* TaNbCN (P6$_{3}$mc): revTPSS electronic density of states near the Fermi level (within about 0.4 eV) 0.311 states/eV per atom
* Co$_{2}$Pd$_{2}$Ni$_{3}$ (R3m), (11$\bar{2}$0) face, 3.9 Å slab: MACE-MPA-0 (machine-learned potential) specific surface energy 1.92 J m-2
* RhCo, (110)-cut slab, t$_{film}$ ≈ 9 Å, surface ∥ parent {100}_cubic: DFT-HSE06 net spin moment 1.62 Bohr magnetons per atom
* NiIn$_{3}$ (P4$_{2}$/mnm): r²SCAN+SOC electronic density of states near the Fermi level (within about 0.4 eV) 0.460 states/eV per atom
* Ge7S2Se2Te3 (Cm), neutral Ge interstitial, 56-atom cell, from the pure elements: DFT-PBEsol formation enthalpy 1.87 eV
* LaMnNP (P4/nmm), La-site Hf (Hf$_\text{La}$), 1/8 substitution: PBEsol+DMFT largest paramagnetic-state d-shell local moment at long times 1.131 μ_B, instantaneous d-shell moment (maximum over sites) 2.143 μ_B
* Sr2NiSi3 (Pmm2), Cu substituting for Ni, 1 in 4: DFT-r2SCAN electronic density of states near the Fermi level (within about 0.4 eV) 0.358 states/eV per atom
* ilmenite nickel titanium oxide (R$\bar{3}$), Ti-site Lu (Lu$_\text{Ti}$), 1/8 substitution: PBEsol+DMFT (remark: not the ground state) largest paramagnetic-state d-shell local moment at long times 1.842 μ_B, instantaneous d-shell moment (maximum over sites) 1.891 μ_B